DFT results

[DFT (r2SCAN)] EuGaTeO₆ [P312, trigonal]: Nv at 300 K = 2.2e+20 cm^-3, energy separation to the next valence band of the same spin = 0.05 eV, energy distance to the opposite-spin VBM = 0.33 eV
[r2SCAN+rVV10] BN (boron nitride) [Fmm2, orthorhombic]: Nv at 300 K = 5.3e+19 cm^-3
[r2SCAN+rVV10] Cs2GaNpBr6 [C2/m]: Nv at 300 K = 3.6e+19 cm^-3, energy separation to the next valence band of the same spin = 0.18 eV, energy distance to the opposite-spin VBM = 1.02 eV
[DFT (r2SCAN)] Ba3CrNp2O9 [P-3m1]: Nv at 300 K = 1.7e+20 cm^-3, energy separation to the next valence band of the same spin = 0.04 eV, energy distance to the opposite-spin VBM = 0.76 eV
[r2SCAN+U] V₅W₃O₂₀ [P1, triclinic]: Nv at 300 K = 9.6e+19 cm^-3, energy separation to the next valence band of the same spin = 0.01 eV, energy distance to the opposite-spin VBM = 1.20 eV
[r2SCAN+U] VP₃O₉ (vanadium(III) metaphosphate) [P2₁2₁2₁, orthorhombic]: Nv at 300 K = 1.2e+21 cm^-3, energy separation to the next valence band of the same spin = 0.00 eV, energy distance to the opposite-spin VBM = 2.02 eV
[DFT (r2SCAN)] InMo₄Se₈ [F-43m, cubic]: Nv at 300 K = 5.5e+20 cm^-3, energy separation to the next valence band of the same spin = 0.03 eV, energy distance to the opposite-spin VBM = 0.09 eV
[r2SCAN+U] NaBaFeAmO₆ [F-43m, cubic]: Nv at 300 K = 8.5e+20 cm^-3, energy separation to the next valence band of the same spin = 0.00 eV, energy distance to the opposite-spin VBM = 0.47 eV
[r2SCAN+U] InGaUBr6 [P-31c]: Nv at 300 K = 1e+19 cm^-3, energy separation to the next valence band of the same spin = 0.09 eV, energy distance to the opposite-spin VBM = 0.33 eV
[DFT (r2SCAN)] CaCu₃Ga₂Ru₂O₁₂ [Pn-3, cubic]: Nv at 300 K = 4e+19 cm^-3, energy separation to the next valence band of the same spin = 0.00 eV, energy distance to the opposite-spin VBM = 0.09 eV
[DFT (r2SCAN)] Cs₂Cu₃SnF₁₂ [R-3m, rhombohedral]: Nv at 300 K = 2e+20 cm^-3, energy separation to the next valence band of the same spin = 0.12 eV, energy distance to the opposite-spin VBM = 0.08 eV
[r2SCAN+rVV10] PbInNpCl₆ [P-31c, trigonal]: Nv at 300 K = 9.6e+20 cm^-3, energy separation to the next valence band of the same spin = 0.00 eV, energy distance to the opposite-spin VBM = 1.11 eV
[r2SCAN+rVV10] GdAtCl₂ [C2/m, monoclinic]: Nv at 300 K = 5.4e+20 cm^-3, energy separation to the next valence band of the same spin = 0.09 eV
[DFT (r2SCAN)] PdPtF6 [P21/c]: Nv at 300 K = 8.3e+19 cm^-3, energy separation to the next valence band of the same spin = 0.00 eV, energy distance to the opposite-spin VBM = 0.18 eV
[r2SCAN+U] KUCl₄ [C2/c, monoclinic]: Nv at 300 K = 8.1e+19 cm^-3, energy separation to the next valence band of the same spin = 0.08 eV, energy distance to the opposite-spin VBM = 2.27 eV
[DFT (r2SCAN)] K₂Pu(BO₃)₂ [R-3m, rhombohedral]: Nv at 300 K = 1.3e+20 cm^-3, energy separation to the next valence band of the same spin = 0.28 eV, energy distance to the opposite-spin VBM = 0.94 eV